{"formula": "LaYSeS2", "sg": "Cmc21", "xc": "r²SCAN+rVV10", "mean atomic volume [Å^3/atom]": 25.2}
{"formula": "Li6UO6 (lithium uranium oxide)", "sg": "R-3m, rhombohedral", "xc": "DFT-r2SCAN", "density [g/cm^3]": 4.20, "E_compound − E_competing phases [meV atom⁻¹]": -25, "cohesive energy (E_coh) [eV per atom]": 5.03}
{"formula": "BaGa2GeS6", "sg": "P1, triclinic", "xc": "r²SCANh", "total magnetic moment per atom [μ_B/atom]": 0.00}
{"formula": "Co2Ge", "sg": "Pnma", "xc": "DFT-r2SCAN", "total magnetic moment per atom [μ_B/atom]": 0.57}